Calculated properties

Q: What does GGA-PBEsol give for YSc₂AlN₄ (P2/m, no. 10) (uniaxial strain ∥ [010]: -4.5%)?
A: The distance from Sc to its farthest first-shell neighbor is 2.301 Å and the average strain perpendicular to the loading direction is 1.188 %.

Q: What does r²SCAN give for Sc3CoC4 (Immm) (-2% uniaxial strain along [100])?
A: The distance from Sc to its farthest first-shell neighbor is 2.370 Å and the average strain perpendicular to the loading direction is 0.495 %.